Calculated properties

Within DFT (PBEsol), random substitution of iridium by tungsten in cubic AlIr (Pm-3m) (concentration 12% on the iridium sublattice, 6.1 per 100 sites overall) is found to have an RMS atomic displacement from lattice sites of 0.07 angstrom and an ε_max, largest principal strain against the volume-matched perfect crystal, in any cell, ±2 pp of 0.4 %.

Within DFT (PBEsol), random substitution of titanium by rhenium in orthorhombic TiSi2 (Fddd) (concentration 9% on the titanium sublattice, 2.9 per 100 sites overall) is found to have an RMS atomic displacement from lattice sites of 0.02 angstrom and an ε_max, largest principal strain against the volume-matched perfect crystal, in any cell, ±2 pp of 0.2 %.

Within DFT (PBEsol), random substitution of aluminum by tantalum in tetragonal Al2Cu (I4/mcm) (concentration 4% on the aluminum sublattice, 2.9 per 100 sites overall) is found to have an RMS atomic displacement from lattice sites of 0.10 angstrom and an ε_max, largest principal strain against the volume-matched perfect crystal, in any cell, ±2 pp of 0.6 %.

Randomly placed Ir atoms on Mo sites in Mo (Im-3m) (12.0 per 100 lattice sites) was studied in DFT (PBEsol), where its RMS atomic displacement from lattice sites equals 0.10 angstrom and its ε_max, largest principal strain against the volume-matched perfect crystal, in any cell, ±2 pp equals 0.3 %.

Randomly placed interstitial O atoms in Co (P63/mmc) (3.1 per 100 lattice sites, begun with parallel moments) was studied in DFT (PBEsol), where its RMS atomic displacement from lattice sites equals 0.07 angstrom, its ε_max, largest principal strain against the volume-matched perfect crystal, in any cell, ±2 pp equals 0.4 % and its average number of Co neighbors per interstitial atom equals 6.

Within DFT (PBEsol), antisite disorder in PtAl2 (Fm-3m) (long-range order parameter 0.74, where 1 is ordered and 0 random) is found to have an RMS atomic displacement from lattice sites of 0.19 angstrom and an ε_max, largest principal strain against the volume-matched perfect crystal, in any cell, ±2 pp of 0.7 %.

Within DFT (PBEsol), random substitution of tungsten by chlorine in cubic W (Im-3m) (defect-to-lattice-site ratio 3.0:100) is found to have an RMS atomic displacement from lattice sites of 0.09 angstrom and an ε_max, largest principal strain against the volume-matched perfect crystal, in any cell, ±2 pp of 0.1 %.